DFT results

With DFT (r2SCAN), we obtain for AlNb$_4$C$_3$ MAX phase a formation energy of -0.70 eV atom⁻¹.

Calculations on orthorhombic NiTa (Pnma) with DFT (LDA) (remark: doubtful: it includes the strain energy of another functional's geometry) yield a formation energy of -0.19 eV atom⁻¹.

With DFT (r2SCAN), we obtain for triclinic BiIrSr$_2$O$_6$ (P$\bar{1}$) (remark: not the ground state; doubtful) a formation energy of -1.89 eV atom⁻¹.

Calculations on TaRhCoPt (Pmmm) with DFT (PBEsol) yield a formation energy of -0.56 eV atom⁻¹.

Calculations on trigonal MgHg$_2$SSe$_2$ (P$\bar{3}$m1) with DFT (PBEsol) yield a formation energy of -0.42 eV atom⁻¹.

With PET-OMat-S (machine-learned potential), we obtain for trigonal AgCo$_4$Al$_3$ (P3m1) a formation energy of 0.02 eV atom⁻¹.

With SCAN, we obtain for tetragonal KCsH$_2$Cl$_4$ (I422) a formation energy of -1.45 eV atom⁻¹.

Calculations on tetragonal ZnCoHfSc (P4mm) with DFT (r2SCAN) yield a formation energy of -0.37 eV atom⁻¹.

Calculations on tetragonal Ir$_4$Pd$_4$Si$_3$Ge (I4mm) with DFT (PBEsol) yield a formation energy of -0.47 eV atom⁻¹.

With BEEF-vdW, we obtain for trigonal CoRuBaO$_6$ (P$\bar{3}$1m) (remark: doubtful: it includes the strain energy of another functional's geometry) a formation energy of -1.38 eV atom⁻¹.

With PET-MAD-S 1.6 (machine-learned potential), we obtain for CsKAs3 (Fmmm) a formation energy of -0.57 eV atom⁻¹.

Calculations on V5Ge (Cmmm) with DFT (PBEsol) yield a formation energy of -0.21 eV atom⁻¹.

Calculations on PtCoGa (C2/m) with MACE-MPA-0 (machine-learned potential) yield a formation energy of -0.34 eV atom⁻¹.

With PET-OMat-S (machine-learned potential), we obtain for orthorhombic Co$_2$Sc$_2$Ge$_3$ (Cmcm) a formation energy of -0.59 eV atom⁻¹.

With BEEF-vdW, we obtain for tetragonal Ta$_4$Hf$_4$TeSe$_3$ (I4mm) a formation energy of -0.65 eV atom⁻¹.

Calculations on tetragonal CuNi$_3$Fe$_2$ (P4/mmm) with OFR2 (remark: doubtful: it includes the strain energy of another functional's geometry) yield a formation energy of -0.03 eV atom⁻¹.